Formula; Space group; Functional; Bulk modulus [GPa]; measured
Li2Mn2O7; C2/c; r²SCAN+rVV10; 37; -
Ni3Ir2Cu2Pb; P4/nmm; r2SCAN; 103; -
Ga3Si4S3; P-3m1; r²SCAN+rVV10; 45; -
ZnS; Pa-3; r2SCAN; 74; ZnS (phase not stated): bulk modulus = 77.6 GPa
La4FeAl3O12; R-3c; r²SCAN+U; 196; -
Mg3CdTe4; I-42m; r²SCAN+rVV10; 39; -
sodium cuprate(III); Cmcm; r2SCAN; 56; -
Ba2Sr2Ca2H7Cl4F; Pmm2; r2SCAN; 42; -
Mg4ZnO5; C2/c; r²SCAN+rVV10; 175; -
SrMn3(P2O7)2; P21/c; r²SCAN+U; 89; -
Ti6PdZn; F4132; r²SCAN+rVV10; 128; -
Zr4Ge4Si; Pmmn; r2SCAN; 128; -
NaY3Si4; Pmmn; r2SCAN; 68; -
silver fluorophosphate; C2/c; r2SCAN; 56; -
NaMgAs; P4/nmm; r2SCAN; 37; -
Ni5SiTe2; I4/mmm; r2SCAN; 33; -
CaZr20Nb6N27; Fm-3m; PBEsol; 277; -
K8FeW3O16; P2/m; r²SCAN+U; 32; -
BaMn(SO4)2; P321; r²SCAN+U; 32; -
La4GeS2; Cmcm; r2SCAN; 63; -
Sr7PbO8; Fm-3m; r²SCAN+rVV10; 98; -
Sc2SeSCl2; P2/c; r²SCAN+D4; 30; -
Cr7IrNb8O32; P-1; r²SCAN+U; 187; -
Li4Cu2SbAsS8; P1; r2SCAN; 42; -